Formula  Space group  Functional  E_form [eV atom⁻¹]
Sr2InSbO6  P21/c  r2SCAN  -2.42
KMn2Zn2As3  Pmmm, No. 47  r2SCAN  -0.48
Rb2NiPdF6  P4/mmm, No. 123  HSE06  -2.34
Ti2CoH6  Fm-3m, No. 225  r2SCAN  -0.25